Crystal	Space group	Method	Remark	Size of the spin polarisation at Fermi level [%]
Li2NiCoO4	P2/m	r2SCAN+U	-	100
LaTc$_2$Si$_2$	I4/mmm	r2SCAN	the magnetic order is undecided	8